DFT results

Compound & Case & Functional & Remark & Molecular adsorption energy, E(surface + molecule) − E(surface) − E(molecule) [eV] \\
\hline
Ru (0001), bare & tetrakis(dimethylamido)titanium adsorbed on a full inhibitor layer of acetylacetone (enol) (bound by Hacac → C5H7O2* + ½ H2; 2.5 per nm²), 1.57 nm² cell & r2SCAN+rVV10 & not checked against measurements & -0.92 \\
amorphous Al₂O₃ film surface with an areal OH density of 7.2/nm² & H2 adsorbed on a full inhibitor layer of acetic acid (bound by AcOH + OH* → C2H3O2* + H2O; 5.4 per nm²), 1.11 nm² cell & optB88-vdW//r2SCAN+rVV10 & r2SCAN+rVV10 missed its lab check on layers' densities and losses; one patch of a glass that a learned potential made; the reference surface relaxed to a lower form; the slab has a lower form & -0.13 \\
amorphous SiO2 with 4.1 OH per nm² & tricarbonyl(trimethylenemethane)ruthenium adsorbed on a full inhibitor layer of HCOOH (bound by HCOOH + OH* → CHO2* + H2O; 4.1 per nm²), 1.45 nm² cell & r2SCAN+rVV10 & not checked against measurements; one patch of a glass that a learned potential made; the slab has a lower form & -0.54 \\
bare TiN(100) surface & HfCl4 adsorbed on a full inhibitor layer of aniline (bound by aniline → C6H6N* + ½ H2; 4.5 per nm²), less one molecule per cell,, 1.78 nm² cell & optB88-vdW//r2SCAN+rVV10 & not checked against measurements & -0.74 \\
amorphous Si3N4 with 4.3 NH2 and 4.3 NH per nm², carrying the product of Ru(tmm)(CO)3 → Ru(tmm)(CO)2* + CO & H2 adsorbed, 1.16 nm² cell & HSE06-D3(BJ)//r2SCAN+rVV10 & not checked against measurements; one patch of a glass that a learned potential made; the slab has a lower form & -0.11 \\
amorphous HfO₂ film surface with an areal OH density of 6.7/nm² & butyltrihydroxysilane adsorbed, 1.19 nm² cell & optB88-vdW//r2SCAN+rVV10 & not checked against measurements; one patch of a glass that a learned potential made & -1.92 \\
Mo (110), bare & tricarbonyl(cycloheptatriene)molybdenum adsorbed on a full inhibitor layer of acetylacetone (enol) (bound by Hacac → C5H7O2* + ½ H2; 3.3 per nm²), 1.54 nm² cell & rev-vdW-DF2//r2SCAN+rVV10 & not checked against measurements & -0.58 \\
bare W(110) & dicarbonyl(cyclopentadienyl)(ethyl)ruthenium adsorbed, 1.13 nm² cell & optB88-vdW//r2SCAN+rVV10 & not checked against measurements & -3.64 \\
bare Cu(111) & tetraisopropoxohafnium adsorbed on a full inhibitor layer of aniline (bound by aniline → C6H6N* + ½ H2; 5.4 per nm²), less one molecule per cell,, 1.48 nm² cell & optB88-vdW//r2SCAN+rVV10 & not checked against measurements & -1.20 \\